{"formula": "KAlCr₂O₈", "sg": "#164", "xc": "r2SCAN", "per-atom electron population of the occupied K(3p) states": 6.0, "centroid of the occupied K 3p PDOS (E_VBM = 0) [eV]": -11.00, "per-atom electron population of the occupied Al(3p) states": 0.6, "centroid of the occupied Al 3p PDOS (E_VBM = 0) [eV]": -4.76, "per-atom electron population of the occupied Cr(3d) states": 3.9, "centroid of the occupied Cr 3d PDOS (E_VBM = 0) [eV]": -3.99}
{"formula": "langasite-type Sr₃Al₃TaSi₂O₁₄", "xc": "r2SCAN shifted to the HSE06 gap", "long-wavelength limit of the optical refractive index n∞": 1.72, "ion-clamped dielectric constant": 2.96, "index of refraction n for 589 nm light": 1.74, "long-wavelength birefringence": 0.018, "birefringence (λ = 589 nm)": 0.019, "constringence": 56}